Formula  Space group  Theory  Remark  ΔH_mix relative to Sn₃Ge₃Se₂Te₄ (Cm) and Sn₃Ge₃S₂Te₄ (Cm) [meV/atom]
Sn₃Ge₃SeSTe₄  Cm  PBE0  doubtful: the cells may differ in a second way, such as a distortion that only some of them made, so their differences needn't come from the stated change  1.313